Calculated properties

At the PET-MAD, on structures that it relaxed and DFT didn't level, a monoclinic VTiLa2O6(111) slab (#14) (remark: on (111), C next to V, H to La and V) shows a co-adsorption energy of neighbouring CH4 fragments from a machine-learning interatomic potential at its own optimised geometries of 0.27 eV.
At the PET-MAD, on structures that it relaxed and DFT didn't level, a hexagonal V3Ta2Si(11-20) slab (#194) (remark: on (11−20), next to Ta and V) shows a co-adsorption energy of neighbouring CH4 fragments from a machine-learning interatomic potential at its own optimised geometries of -1.60 eV.